According to DFT (PBE), Al2Au6La2SiSn (C2/m) has a ΔEf of -0.56 eV/atom.

According to RPBE, Ag2CuLiLu4S8 (Cm) has a ΔEf of -1.41 eV/atom.

According to rev-vdW-DF2, a sheet of PdNb2S3Se3 (Cm) (1 layer) has a ΔEf of -0.78 eV/atom.

According to DFT (PBEsol), Au2ClCs2I5 (I4mm) has a ΔEf of -0.94 eV/atom.

According to DFT (r2SCAN), In4GaSb5 (R3m) (remark: doubtful: it includes the strain energy of another functional's geometry) has a ΔEf of -0.22 eV/atom.

At the MACE-MPA-0 (machine-learned potential) level, AlInO4Zn (Imma) shows a ΔEf of -2.15 eV/atom.

According to MACE-MPA-0+D3(BJ) (machine-learned potential), MoSeTe (P6_3mc) has a ΔEf of -0.47 eV/atom.

At the MACE-MPA-0 (machine-learned potential) level, Ga2InN3 (Cm) shows a ΔEf of -0.30 eV/atom.

According to LAK, CuIMgP (Pmm2) (remark: doubtful: it includes the strain energy of another functional's geometry) has a ΔEf of -0.41 eV/atom.

At the MACE-MPA-0 (machine-learned potential) level, Au2Cu2In3Sn (P3m1) shows a ΔEf of -0.12 eV/atom.

At the DFT (PBEsol) level, Zn6P3I2Br (P31m) shows a ΔEf of -0.35 eV/atom.

According to DFT (PBEsol), AuBr3Cs perovskite (I4/mmm) has a ΔEf of -1.12 eV/atom.

According to DFT (LDA), Mg3O5Zn2 (C2/m) (remark: doubtful: it includes the strain energy of another functional's geometry) has a ΔEf of -2.60 eV/atom.

According to DFT (LDA), Co3Si2 (P-6m2) (remark: doubtful: it includes the strain energy of another functional's geometry) has a ΔEf of -0.46 eV/atom.

At the rSCAN level, α-PbO2-type tin dioxide (Pbcn) (remark: doubtful: it includes the strain energy of another functional's geometry) shows a ΔEf of -1.90 eV/atom. In the lab, SnO2 (tetragonal, P42/mnm) shows a formation enthalpy of -580.7 kJ/mol (298 K).

According to PBE+D3(BJ), a nanosheet of S3TeVW (Pmn2_1) (1 layer thick) has a ΔEf of -0.62 eV/atom.

At the SevenNet-0 (machine-learned potential) level, Al3GaO6 (Cm) shows a ΔEf of -2.74 eV/atom.

According to SevenNet-l3i5 (machine-learned potential), Al3Li4SnSr4 (P3m1) has a ΔEf of -0.18 eV/atom.

According to DFT (PBE), AgBiP2Se6 (P2_1) has a ΔEf of -0.17 eV/atom.

According to SevenNet-l3i5 (machine-learned potential), Nd2O2Sb (I4/mmm) has a ΔEf of -2.60 eV/atom.

According to DFT (r2SCAN), HfN2W (P-6m2) has a ΔEf of -1.01 eV/atom.

At the DFT (r2SCAN) level, SiGeO4 (P21) shows a ΔEf of -2.39 eV/atom.

According to DFT (r2SCAN), NbS2Se2W (P3m1) (remark: doubtful: it includes the strain energy of another functional's geometry) has a ΔEf of -0.91 eV/atom.

At the MACE-MPA-0+D3(BJ) (machine-learned potential) level, a nanosheet of MoS4Se2W2 (Cm) (1 layer thick) shows a ΔEf of -0.75 eV/atom.

At the DFT (LDA) level, GaO3V (R32) (remark: doubtful: it includes the strain energy of another functional's geometry) shows a ΔEf of -2.40 eV/atom.

According to DFT (PBE), B2 KCl (Pm-3m) has a ΔEf of -1.92 eV/atom. As measured, KCl (NaCl type, Fm-3m) has a formation enthalpy of -436 kJ/mol, or -2.26 eV/atom.

According to DFT (PBE), beta-AlGaO3 has a ΔEf of -2.41 eV/atom.

According to PET-OMat-S (machine-learned potential), IrMn3 (P6_3/mmc) has a ΔEf of -0.21 eV/atom.

According to DFT (PBEsol), BrCaCl5Rb2Sn (Amm2) has a ΔEf of -1.81 eV/atom.

At the DFT (LDA) level, CdS3Te2Zn4 (R3m) (remark: doubtful: it includes the strain energy of another functional's geometry) shows a ΔEf of -0.56 eV/atom.

At the SevenNet-0 (machine-learned potential) level, Ge4Si (C2/m) shows a ΔEf of -0.01 eV/atom.

At the MACE-MPA-0 (machine-learned potential) level, MgCd2ZnTeSe3 (P1) shows a ΔEf of -0.74 eV/atom.